Simulation summary

P21/c monoclinic phase of Hf₀.₇₅Zr₀.₂₅O₂ with Ca dopants at 6.25% of cation sites and charge-neutralizing O vacancies at 3.12% of sites, stress-free, one quasi-random Hf23Zr7Ca2O62 cell; GGA-PBEsol; mean static permittivity (at fixed strain) 18.4; lowest principal static permittivity (at fixed strain) 15.5; middle principal static permittivity (at fixed strain) 19.3; highest principal static permittivity (at fixed strain) 20.4
defective BaZrO₃ (perovskite, 8 f.u. cell, 1 Zr vacancy + 2 O vacancies), lowest arrangement found, stress-free, space group Pm, pseudocubic axes a ≤ b ≤ c, single domain at 0 K and fixed strain; r²SCAN+rVV10 with PBEsol's Born charges and ε∞ (remark: this method missed its lab check; the cell is polar, so this may be a frozen ferroelectric's response); mean static permittivity 40.3; static permittivity along a 44.9; static permittivity along b 43.0; static permittivity along c 32.9
ZrO₂ (polar orthorhombic Pca2₁) doped with Tb on 18.8% of the cation sublattice and charge-balanced by vacancies on 4.69% of O sites, stress-free, one quasi-random Zr26Tb6O61 cell; r²SCAN (remark: the polar phase is strongly distorted; a more distorted form of the stress-free polar phase is lower); mean static permittivity (at fixed strain) 28.5; static permittivity along the long axis a (at fixed strain) 23.7; static permittivity along b (at fixed strain) 27.4; static permittivity along the polar axis c (at fixed strain) 34.4
tetragonal P42/nmc ZrO₂:Al (12.5% of cation sites) with compensating vacancies on 3.12% of O sites, the dopants clustered on adjacent sites, stress-free, Zr28Al4O62 cell; r²SCAN+rVV10 (remark: this method missed its lab check); mean static permittivity (at fixed strain) 35.4; lowest principal static permittivity (at fixed strain) 19.6; middle principal static permittivity (at fixed strain) 35.3; highest principal static permittivity (at fixed strain) 51.3
polar orthorhombic ZrO₂ (space group Pca2_1) with 6.25% of the cations replaced by Y and 3.12% by W, stress-free, one quasi-random Zr29Y2WO64 cell; r²SCAN; mean static permittivity (at fixed strain) 26.9; static permittivity along the long axis a (at fixed strain) 22.3; static permittivity along b (at fixed strain) 29.4; static permittivity along the polar axis c (at fixed strain) 28.9
polar orthorhombic (Pca21) Hf0.5Zr0.5O2 with N on 3.12% of the anion sites and F on 3.12% of the anion sites, stress-free, one quasi-random Hf16Zr16O60N2F2 cell; GGA-PBEsol; mean static permittivity (at fixed strain) 23.8; static permittivity along the long axis a (at fixed strain) 21.1; static permittivity along b (at fixed strain) 25.4; static permittivity along the polar axis c (at fixed strain) 25.0
P21/c monoclinic phase of ZrO₂ with Nd dopants at 6.25% of cation sites and charge-neutralizing O vacancies at 1.56% of sites, clamped to the polar phase's (111) plane at +2% biaxial strain, in its own lowest orientation, one quasi-random Zr30Nd2O63 cell; LDA (remark: not checked against measurements); mean static permittivity (at fixed strain) 21.1; static permittivity normal to the film (at fixed strain, with its long axis at about 55° to the film's normal, its twofold axis at about 55° to the film's normal and the normal within its obtuse angle) 21.3; mean optical permittivity 5.41; lowest principal static permittivity (at fixed strain) 18.4; middle principal static permittivity (at fixed strain) 21.7; highest principal static permittivity (at fixed strain) 23.3
Hf₀.₂₅Zr₀.₇₅O₂ (polar orthorhombic Pca2₁) doped with Ba on 3.12% of the cation sublattice and charge-balanced by vacancies on 1.56% of O sites, stress-free, one quasi-random Zr24Hf7BaO63 cell; HSE; mean static permittivity (at fixed strain) 24.3; static permittivity along the long axis a (at fixed strain) 21.1; static permittivity along b (at fixed strain) 25.6; static permittivity along the polar axis c (at fixed strain) 26.3
coherent, periodic (111) multilayer of perovskite-phase SrZrO₃ and BaZrO₃, 1 and 1 cation planes in turn, stress-free, space group Pmn21, pseudocubic axes a ≤ b ≤ c, single domain at 0 K and fixed strain; LDA (remark: not checked against measurements; the cell is polar, so this may be a frozen ferroelectric's response); mean static permittivity 37.0; static permittivity normal to the layers 39.5; static permittivity along a 37.4; static permittivity along b 36.9; static permittivity along c 36.9
Ruddlesden-Popper Ba4Hf3O10, (001) film at -2% biaxial strain, space group Cmce, the ideal Ruddlesden-Popper cell's axes a ≤ b, single domain at 0 K and fixed strain; r²SCAN+rVV10 with PBEsol's Born charges and ε∞ (remark: not checked against measurements); mean static permittivity 26.0; static permittivity normal to the film 27.2; static permittivity along a 25.5; static permittivity along b 25.5; static permittivity along c 27.2
anatase-based superlattice with TiO₂ and GeO₂ layers parallel to the (100) plane, 2 and 2 cation planes in turn, stress-free, space group Pmna, the ideal anatase cell's axes, single domain at 0 K and fixed strain; r²SCAN+rVV10 with PBEsol's Born charges and ε∞ (remark: this method missed its lab check); mean static permittivity 22.0; static permittivity normal to the layers 20.3; static permittivity along a 20.3; static permittivity along b 27.9; static permittivity along c 17.7
polar orthorhombic ZrO₂ (space group Pca2_1) with 6.25% of the cations replaced by Ca and 6.25% by Mo, stress-free, one quasi-random Zr28Ca2Mo2O64 cell; r²SCAN+rVV10; mean static permittivity (at fixed strain) 28.2; static permittivity along the long axis a (at fixed strain) 22.6; static permittivity along b (at fixed strain) 29.8; static permittivity along the polar axis c (at fixed strain) 32.1
Hf₀.₅Zr₀.₅O₂:Sc,P (6.25 and 6.25 cat%, respectively) in the monoclinic P21/c phase, stress-free, one quasi-random Hf14Zr14Sc2P2O64 cell; r²SCAN+rVV10; mean static permittivity (at fixed strain) 18.5; lowest principal static permittivity (at fixed strain) 15.8; middle principal static permittivity (at fixed strain) 18.4; highest principal static permittivity (at fixed strain) 21.3
HfO₂:Sr,Mo (3.12 and 3.12 cat%, respectively) in the monoclinic P21/c phase, stress-free, one quasi-random Hf30SrMoO64 cell; r²SCAN+rVV10; mean static permittivity (at fixed strain) 18.4; lowest principal static permittivity (at fixed strain) 14.8; middle principal static permittivity (at fixed strain) 19.3; highest principal static permittivity (at fixed strain) 20.9
perovskite (BaTiO₃)_8 containing 1 Ba-site La and 1 Ti-site Al, one quasi-random cell, stress-free, space group R3m, pseudocubic axes a ≤ b ≤ c, single domain at 0 K and fixed strain; LDA (remark: the same calculation in r2SCAN+rVV10 missed its lab check; the cell is polar, so this may be a frozen ferroelectric's response); mean static permittivity 196; static permittivity along a 196; static permittivity along b 196; static permittivity along c 196
anatase-type TiO₂ containing 1 interstitial Li and 1 Ti-site La for every 16 formula units, lowest arrangement found, stress-free, space group P1, the ideal anatase cell's axes a ≤ b, single domain at 0 K and fixed strain; GGA-PBEsol (remark: the same calculation in r2SCAN+rVV10 missed its lab check; the cell is polar, so this may be a frozen ferroelectric's response); mean static permittivity 43.8; static permittivity along a 48.9; static permittivity along b 55.7; static permittivity along c 26.9
tetragonal (P42/nmc) HfO2 with Ba on 6.25% of the cation sites and compensating vacancies on 3.12% of the O sites, clamped to the polar phase's (001) plane at -2% biaxial strain, in its own lowest orientation, one quasi-random Hf30Ba2O62 cell; r²SCAN (remark: the same calculation in r2SCAN+rVV10 missed its lab check; the tetragonal cell is distorted, and is tetragonal only on average); mean static permittivity (at fixed strain) 26.1; static permittivity normal to the film (at fixed strain, with its fourfold axis along the film's normal) 22.3; lowest principal static permittivity (at fixed strain) 21.8; middle principal static permittivity (at fixed strain) 28.1; highest principal static permittivity (at fixed strain) 28.4
ZrO₂ (polar orthorhombic Pca2₁) doped with Sc on 12.5% of the cation sublattice and charge-balanced by vacancies on 3.12% of O sites, (001) film at 0% biaxial strain, one quasi-random Zr28Sc4O62 cell; r²SCAN (remark: not checked against measurements); mean static permittivity (at fixed strain) 29.6; static permittivity normal to the film (at fixed strain) 39.7; mean optical permittivity 4.92; static permittivity along the long axis a (at fixed strain) 21.6; static permittivity along b (at fixed strain) 27.6; static permittivity along the polar axis c (at fixed strain) 39.7
polar orthorhombic Hf₀.₅Zr₀.₅O₂ (space group Pca2_1) with 6.25% of the cations replaced by Mg and 12.5% by Ta, stress-free, one quasi-random Hf13Zr13Ta4Mg2O64 cell; GGA-PBEsol; mean static permittivity (at fixed strain) 25.0; static permittivity along the long axis a (at fixed strain) 22.0; static permittivity along b (at fixed strain) 27.5; static permittivity along the polar axis c (at fixed strain) 25.5
P21/c monoclinic phase of Hf₀.₇₅Zr₀.₂₅O₂ with Gd dopants at 6.25% of cation sites and charge-neutralizing O vacancies at 1.56% of sites, stress-free, one quasi-random Hf23Zr7Gd2O63 cell; LDA; mean static permittivity (at fixed strain) 17.7; lowest principal static permittivity (at fixed strain) 14.8; middle principal static permittivity (at fixed strain) 18.2; highest principal static permittivity (at fixed strain) 19.9
monoclinic (P21/c) Hf0.5Zr0.5O2 with Sc on 9.38% of the cation sites and P on 9.38% of the cation sites, stress-free, one quasi-random Hf13Zr13Sc3P3O64 cell; r²SCAN+rVV10; mean static permittivity (at fixed strain) 17.9; lowest principal static permittivity (at fixed strain) 15.0; middle principal static permittivity (at fixed strain) 16.7; highest principal static permittivity (at fixed strain) 22.1
polar orthorhombic ZrO₂ (space group Pca2_1) with 12.5% of the cations replaced by Sc and 6.25% by Mo, stress-free, one quasi-random Zr26Sc4Mo2O64 cell; r²SCAN; mean static permittivity (at fixed strain) 27.9; static permittivity along the long axis a (at fixed strain) 21.5; static permittivity along b (at fixed strain) 30.3; static permittivity along the polar axis c (at fixed strain) 31.9
ZrO₂:(Al,Cl) in the polar Pca2₁ phase, 6.25% cation-site Al and 3.12% anion-site Cl, stress-free, one quasi-random Zr30Al2O62Cl2 cell; LDA; mean static permittivity (at fixed strain) 25.6; static permittivity along the long axis a (at fixed strain) 20.1; static permittivity along b (at fixed strain) 27.3; static permittivity along the polar axis c (at fixed strain) 29.4
polar orthorhombic (Pca21) Hf0.5Zr0.5O2 with Ti on 12.5% of the cation sites, (111) film at +2% biaxial strain, one quasi-random Hf14Zr14Ti4O64 cell; r²SCAN+rVV10 (remark: not checked against measurements); mean static permittivity (at fixed strain) 36.3; static permittivity normal to the film (at fixed strain) 36.8; mean optical permittivity 5.07; static permittivity along the long axis a (at fixed strain) 24.5; static permittivity along b (at fixed strain) 38.2; static permittivity along the polar axis c (at fixed strain) 46.1
Ruddlesden-Popper Sr4Hf3O10, (001) film at 0% biaxial strain, space group P21/c, the ideal Ruddlesden-Popper cell's axes a ≤ b, single domain at 0 K and fixed strain; LDA (remark: not checked against measurements; the Ruddlesden-Popper cell can't hold tilts that may lower it); mean static permittivity 24.5; static permittivity normal to the film 19.2; static permittivity along a 27.1; static permittivity along b 27.1; static permittivity along c 19.2
polar Pca2₁ phase of Hf₀.₂₅Zr₀.₇₅O₂ with 6.25 cat.% Ti, stress-free, one quasi-random Zr23Hf7Ti2O64 cell; LDA; mean static permittivity (at fixed strain) 25.6; static permittivity along the long axis a (at fixed strain) 22.2; static permittivity along b (at fixed strain) 28.4; static permittivity along the polar axis c (at fixed strain) 26.2
HfO₂:S in the polar Pca21 orthorhombic phase, 1.56% anion-site substitution, stress-free, Hf32O63S cell; r²SCAN+rVV10; mean static permittivity (at fixed strain) 21.4; static permittivity along the long axis a (at fixed strain) 19.2; static permittivity along b (at fixed strain) 23.2; static permittivity along the polar axis c (at fixed strain) 21.8
t-phase (P42/nmc) Hf₀.₅Zr₀.₅O₂ with Gd and Ti dopants on 6.25% and 3.12% of the cation sites and compensating vacancies on 1.56% of the O sublattice, stress-free, one quasi-random Zr15Hf14Gd2TiO63 cell; r²SCAN+rVV10 (remark: this method missed its lab check); mean static permittivity (at fixed strain) 40.3; lowest principal static permittivity (at fixed strain) 21.5; middle principal static permittivity (at fixed strain) 47.1; highest principal static permittivity (at fixed strain) 52.3
Sr-substituted polar orthorhombic HfO₂ with Sr on 3.12% of cation sites, having compensating vacancies on 1.56% and uncompensated vacancies on 1.56% of its O sites, stress-free, one quasi-random Hf31SrO62 cell; r²SCAN (remark: not checked against measurements); mean static permittivity (at fixed strain) 21.9; mean optical permittivity 4.81; static permittivity along the long axis a (at fixed strain) 19.4; static permittivity along b (at fixed strain) 23.3; static permittivity along the polar axis c (at fixed strain) 22.9
coherent, periodic (001) multilayer of perovskite-phase BaTiO₃ and BaZrO₃, 1 and 1 cation planes in turn, stress-free, space group Amm2, pseudocubic axes a ≤ b, single domain at 0 K and fixed strain; GGA-PBEsol (remark: the same calculation in r2SCAN+rVV10 missed its lab check; the cell is polar, so this may be a frozen ferroelectric's response; its symmetry isn't settled); mean static permittivity 44.2; static permittivity normal to the layers 63.0; static permittivity along a 34.9; static permittivity along b 34.9; static permittivity along c 63.0
ZrO₂:Zn,W (6.25 and 6.25 cat%, respectively) in the monoclinic P21/c phase, stress-free, one quasi-random Zr28Zn2W2O64 cell; LDA; mean static permittivity (at fixed strain) 20.9; lowest principal static permittivity (at fixed strain) 17.2; middle principal static permittivity (at fixed strain) 21.9; highest principal static permittivity (at fixed strain) 23.5
ZrO₂:Mg,Mo (6.25 and 6.25 cat%, respectively) in the monoclinic P21/c phase, stress-free, one quasi-random Zr28Mg2Mo2O64 cell; r²SCAN; mean static permittivity (at fixed strain) 22.0; lowest principal static permittivity (at fixed strain) 17.4; middle principal static permittivity (at fixed strain) 23.5; highest principal static permittivity (at fixed strain) 25.1